Calculated properties

TaTiSi2 (space group Immm), (010) in-plane biaxial strain of +2%; GGA-PBE; first-shell Si bond distance (max.) 2.964 Å; (010) out-of-plane strain -1.921 %
TaCa3O4 (space group Pm-3m); PET-OMat-S (machine-learned potential); Hill-averaged shear modulus G_H 64.05 GPa; Hill Young's modulus E_H 163.4 GPa; elastic stiffness c11 252.1 GPa; elastic stiffness c12 55.95 GPa; elastic stiffness c44 47.83 GPa; largest normal-mode wavenumber at the simulation cell's Brillouin-zone center 435.1 cm-1
Hf2N2S (space group P63/mmc); r²SCAN; static dielectric constant 20.0
GaCuSSe (space group Cc), pressurized to 2 GPa; GGA-PBE; electron effective mass 0.10 mₑ
TiBr2, sheet, +2.4% uniaxial strain along a shortest lattice vector, other dimensions held; r²SCAN; E_vac − E_VBM 4.54 eV
ReSnSe4 (space group P-6m2); LDA; calculated energy gap 0.00 eV
NiFe7 (space group P4/mmm), +4.5% [110]/[001] shear strain; PET-OMat-S (machine-learned potential); strain energy per atom 7.329 meV/atom; shearing stress (τ) 4.543 GPa
WAsI (space group P-6m2); revPBE; calculated energy gap 0.00 eV
ScHfIr4 (space group F-43m); PET-OMat-S (machine-learned potential); V/N 16.9 Å³ per atom
W6Ag (space group Fmmm); GGA-PBEsol; first-shell Ag bond distance (max.) 3.246 Å
GeIn2S2Te2, sheet, same cell size and shape as GeBi2S2Te2; GGA-PBEsol; N(E) within ~0.2 eV of E_F 0.259 states/eV per atom
LiCuS (space group F-43m), at 4 GPa; GW (G₀W₀@PBE); calculated energy gap 1.67 eV; vs measured: LiCuS (phase not stated): optical gap = 2.0 eV (indirect transition assumed, sputtered film, optical transmission and reflection)